compound  space group  case  theory  calculated band-gap energy [eV]  expt.
SnZrS₄  P3̄m1  in the VSnS₄ lattice  DFT-LDA  0.18  -
AlGaNAs  P3m1  -  r2SCAN meta-GGA  0.00  -
Ga₂InAs₃  P3m1  -  PBE+D3(BJ)  0.00  -
ordered Mg₀.₅Cd₀.₂₅Zn₀.₂₅O  P3m1  -  HSE06@PBE  2.42  -
BiRbO₂  C2/c  -  HSE06@PBE  3.19  -
YN  P6₃/mmc  starting from the NiAs-type structure  GGA-PBEsol  0.17  YN (Fm-3m): band gap 1.5 eV
BN  Fmm2  at 2 GPa  GFN1-xTB (tight binding)  3.60  BN (phase not stated) at ambient pressure: band gap 6.0 eV (indirect)
YGa2N3  P-3m1  on the lattice of YSc2N3  HSE03  1.57  -